compound & symmetry & system & method & remark & result \\
\hline
orthorhombic MgMn₂Se₃ & Cmcm, #63 & -1.5% biaxial strain in the (001) plane & PET-OMat-S (machine-learned potential) & - & strain energy per atom 3.288 meV per atom; mean in-plane stress (negative in compression) -1.727 GPa \\
wurtzite AlSb & P6₃mc, #186 & -2.4% biaxial strain in the (11-20) plane & MACE-MPA-0 (machine-learned potential) & - & strain energy per atom 9.796 meV per atom; mean in-plane stress (negative in compression) -2.189 GPa \\
Mg3Zn2O5 & R-3m & +1.12% shear strain between [1-100] and [11-20] & rigid-ion Morse (force field) & - & strain energy per atom 0.388 meV per atom; shear stress component 1.190 GPa \\
orthorhombic WTiSi₂ & Pmc2₁, #26 & +1.5% uniaxial strain along [010] & PET-OMat-S (machine-learned potential) & - & strain energy per atom 3.244 meV per atom; uniaxial stress (tension positive) 4.809 GPa \\
lisitsynite (KBSi₂O₆) & - & +3% uniaxial strain along [001], other dimensions held & PET-OMat-S+D3(BJ) (machine-learned potential) & - & strain energy per atom 5.136 meV per atom; uniaxial stress (tension positive) 4.419 GPa \\
orthorhombic TiVGe₂Si₂ & F222, #22 & -1.6% uniaxial strain along [100] & PET-OMAD-S (machine-learned potential) & - & strain energy per atom 3.009 meV per atom; uniaxial stress (tension positive) -4.429 GPa \\
monoclinic AgAlSeTe & Cc, #9 & -1.2% biaxial strain in the (001) plane & DFT (PBE) & - & strain energy per atom 1.259 meV per atom; mean in-plane stress (negative in compression) -0.593 GPa \\
AlGaZnO4 & R3m & +3% uniaxial strain along [11-20] & PET-OMat-S (machine-learned potential) & - & strain energy per atom 3.858 meV per atom; uniaxial stress (tension positive) 3.873 GPa \\
monoclinic TaW₇ & P2/m, #10 & -1.5% uniaxial strain along [001] & GFN1-xTB (tight binding) & - & strain energy per atom 4.225 meV per atom; uniaxial stress (tension positive) -5.686 GPa \\
orthorhombic PtNiSi₂ & Pmc2₁, #26 & +2% biaxial strain in the (010) plane, other dimensions held & PET-OMat-S (machine-learned potential) & - & strain energy per atom 12.50 meV per atom; mean in-plane stress (negative in compression) 6.904 GPa \\
2H-SiC & P63mc & -0.75% biaxial strain in the (0001) plane & PET-OMat-S (machine-learned potential) & - & strain energy per atom 2.205 meV per atom; mean in-plane stress (negative in compression) -4.557 GPa \\
Rb2SiF6 & Fm-3m & -1% uniaxial strain along [111] & vdW-DF & - & strain energy per atom 0.179 meV per atom; uniaxial stress (tension positive) -0.288 GPa \\
monoclinic Ga₂Al₂PAs₃ & Cm, #8 & +2% uniaxial strain along [100] & GFN1-xTB (tight binding) & - & strain energy per atom 2.671 meV per atom; uniaxial stress (tension positive) 1.888 GPa \\
WMoSeTe2S & P3m1 & +1.5% biaxial strain in the (0001) plane & DFT (PBEsol) & doubtful: it includes the strain energy of another functional's geometry & strain energy per atom 7.104 meV per atom \\
trigonal ScCu₂GaO₄ & P3̄m1, #164 & +0.8% uniaxial strain along [0001] & PBE+U & - & strain energy per atom 0.751 meV per atom; uniaxial stress (tension positive) 2.625 GPa \\
trigonal WMoS₄ & P3̄m1, #164 & -3% biaxial strain in the (0001) plane & PBE+D3(BJ) & - & strain energy per atom 31.04 meV per atom; mean in-plane stress (negative in compression) -9.866 GPa \\